Calculated properties

FePt2 (I41/amd), (001) surface, 17.2 Å film
functional: HSE06 hybrid DFT
remark: doubtful: the cells may be in different spin or electronic states, so their differences needn't come from the stated change
net magnetic moment μ: 1.43 Bohr magnetons per atom

CoGa2TaZr5 (Cm, No. 8), near pair
functional: rMS-RPBEl
N(E) within ~0.4 eV of EF: 0.972 states/eV per atom

Cd3SSe3TeZn2 (Cm, No. 8)
functional: HSE06 hybrid DFT
mean Te–neighbor distance (4 nearest neighbors): 2.755 Å
mean S–neighbor distance (4 nearest neighbors): 2.458 Å

(110)-oriented Mo2Ta3W surface (P4/mmm, No. 123), t_film = 9.0 Å
functional: optB88-vdW
remark: doubtful: it includes the strain energy of another functional's geometry
surface energy γ: 2.99 J m-2

ScCr2Ga4 (I4/mmm), (101) surface, 11.8 Å film
functional: GGA-PBEsol
remark: doubtful
surface energy γ: 1.47 J m-2

NaAlSe2 (C2/c), (010) surface, 8.8 Å film
functional: HSEsol
theoretical smallest direct gap: 3.729 eV

AuGe4La2Pt (P-1, No. 2)
functional: GGA-PBEsol
remark: doubtful
N(E) within ~0.4 eV of EF: 0.340 states/eV per atom

GaAl2C (P63/mmc), (10-10) surface, 5.3 Å film
functional: GGA-PBEsol
electron work function: 4.02 eV